Simulation summary

Q: What does r²SCAN give for an Al dopant on a Hg site (Al(Hg)) in Hg₄ZnSeTe₄ in I4̄ (site fraction 1/12)?
A: The computed HOMO-LUMO energy gap ΔEHL is 0.000 eV.

Task: estimate the HSE06 result for intermetallic ThPtAl (101̄0) in P6̄2m (18.7 Å thick film).
Answer: density of states N(E) averaged over approximately EF ± 0.2 eV 0.408 states/eV per atom

Q: What does r2SCAN+SOC give for a Ti dopant on an In site (Ti(In)) in TiAl3-type Pd₃In (site fraction 1/8)?
A: The density of states N(E) averaged over approximately EF ± 0.4 eV is 0.468 states/eV per atom.

Experimentally, undoped S (Fddd) has a band gap of 2.65 eV (direct).
Task: estimate the GW (G₀W₀@PBEsol) result for Cd at a substitutional site (Cd(S)) (site 1 of 2) in S in P3₂21 (dopant: Cd, 3.7%).
Answer: computed largest eigenvalue gap in the neighborhood of the Fermi level 2.440 eV and computed HOMO-LUMO energy gap ΔEHL 2.440 eV

Task: estimate the HSE06 result for the (10-10) surface of Ti3Ir2Zn3 in P-62m (12.0 Å film).
Answer: density of states N(E) averaged over approximately EF ± 0.2 eV 0.478 states/eV per atom

Q: What does DD-RSH-CAM give for a neutral O interstitial (Oᵢ) in SrHOI in P6₃mc (cell size N_atoms = 32)?
A: The computed largest eigenvalue gap in the neighborhood of the Fermi level is 4.982 eV and the computed HOMO-LUMO energy gap ΔEHL is 4.982 eV.

Task: estimate the r2SCAN+rVV10 result for a Cr dopant on a Ni site (Cr(Ni)) in wolframite-type NiMoO₄ (site fraction 1/4) (remark: not the ground state).
Answer: ΔE_sub -2.22 eV

Task: estimate the SCAN result for a Na dopant on a Ca site (Na(Ca)) in Ca₂TeF₂ in I4/mmm (site fraction 1/10) (remark: doubtful: it includes the strain energy of another functional's geometry).
Answer: ΔE_sub 2.24 eV